First-principles data

ωB97M-V//r2SCAN+rVV10 predicts that adsorbed HBr on β-Si3N4(10-10) with surface densities of 4.5 nm⁻² NH2 and 4.5 nm⁻² NH (coverage 0.76 per nm², reacted: split into Br (unbound) and H (on N), 1 Br-H bond opened) (remark: not checked against measurements; other products may be lower) has a ΔE_ads, reactive, from the gas phase (exothermic < 0) of -1.70 eV.
r2SCAN+rVV10 predicts that O2 adsorbed on GaN(0001) with 3/4 of the surface Ga atoms capped by H (coverage 0.95 per nm², reacted: O2H (with H from the surface, on Ga)) (remark: not checked against measurements; the slab has an unscreened polarization field; other products may be lower) has a ΔE_ads, reactive, from the gas phase (exothermic < 0) of -2.35 eV.